Computed values

According to DD-PBE0 on HSE06 geometries, a Tc substitutional on Ti (Tc_{Ti}) in rutile titania (charge -1, spin 1, about D2h symmetry, nucleus: Ti with 6 O at 1.93 to 1.99 Å, 3.58 Å from the atom with the most spin, mean of 4 alike) (remark: not checked against measurements) has a quadrupole coupling constant eQV_zz/h for titanium-47 of -19.8 MHz. According to HSE, a Ti–vacancy defect pair (Ti_{Mg}–V_{Mg}) in rocksalt magnesia (charge -2, spin 1, about C2v symmetry, nucleus: Ti with 6 O at 2.09 to 2.21 Å, part of the defect and with the most spin) (remark: not checked against measurements) has a quadrupole coupling constant eQV_zz/h for titanium-47 of -36.1 MHz and a η of 0.47.